Simulation summary

Crystal; Space group; Functional; Remark; DOS within ~0.4 eV of EF [states/eV per atom]
Ni3Al7; Im-3m; DFT-LDA; doubtful; 0.248